Within PBEsol, RbAlSi (space group P-6m2) is found to have an elastic stiffness constant C13 of 4.62 GPa, an elastic stiffness constant C33 of 45.90 GPa, an elastic stiffness constant C44 of 12.13 GPa, a Voigt-Reuss-Hill Poisson ratio ν_VRH of 0.224, a polycrystalline longitudinal sound velocity of 4.926 km s⁻¹ and a transverse sound velocity vt of the polycrystalline aggregate of 2.937 km s⁻¹.

TiO3 (space group R-3m, #166) was studied in PBEsol, where its density of states N(E) averaged over approximately EF ± 0.4 eV equals 0.535 states/eV per atom, its near-EF spin polarization equals -82.43 % and its maximum site-projected spin moment equals 0.676 μ_B.

Within HISS, W3MoS2Se6 (space group P3m1) is found to have a calculated smallest direct gap of 1.063 eV.

GeCu2O4 (space group C2/c, #15) (+1.2% uniaxial strain along [100]) was studied in r2SCAN, where its lowest optical-branch frequency at the BZ center (negative for an imaginary mode) equals 111.4 1/cm.

Ga2CoSe4 (space group I-42m, #121) (-0.75% biaxial strain in the (001) plane) was studied in PBEsol+DMFT, where its largest long-lived d-shell local moment in the paramagnetic state equals 2.833 μ_B and its largest unscreened (instantaneous) d-shell local moment equals 2.873 μ_B.

TaVN2 (space group Pmn21) was studied in LAK, where its calculated electronic band gap equals 0.0 eV.

Within PET-OMAD-S (machine-learned potential), In3P2Sb (space group Cm, #8) is found to have a B0 of 54 GPa.

Within r2SCAN, indium orthotantalate (space group Cmmm, #65) (+1.5% shear strain between [010] and [100]) is found to have a lowest optical-branch frequency at the BZ center (negative for an imaginary mode) of 10.41 1/cm, a direction-averaged optical dielectric constant of 4.580 and a zero-frequency electronic refractive index (directional average) of 2.140.